* hexagonal RbClO₄ in P6₃mc, #186: HSE06 hybrid DFT calculated least direct gap 7.77 eV
* orthorhombic BiAc₂O₂ in Cmce, #64: r2SCAN meta-GGA volume 26.3 Å³/atom
* Na2CuSbS4 in I-4: HSE06 hybrid DFT calculated least direct gap 2.12 eV, calculated band gap with spin-orbit coupling 2.11 eV, density 3.02 g/cm³, energy above competing phases 9 meV/atom
* Ti2Os in P-3m1: r2SCAN meta-GGA formation energy -0.51 eV/atom